Computed values

Formula & Symmetry & System & Functional & Remark & ¹⁷⁷Hf isotropic hyperfine parameter a_iso [MHz] & Dipolar ¹⁷⁷Hf hyperfine coupling constant T (A∥ = a_iso + 2T) [MHz] \\
\hline
monoclinic hafnia & P21/c & Ta_Hf-N_O, charge +1, spin 1/2, on the O site with 3 Hf at a mean 2.08 Å, about C1 symmetry, nucleus: Hf with 6 O at 2.03 to 2.24 Å and 1 N at 2.22 Å, 2.22 Å from the atom with the most spin & DD-PBE0 on HSE06 geometries & hardly checked against measurements for such a metal; this charge is never the stable one; the isotropic part lacks core polarization & -15.6 & -0.60 \\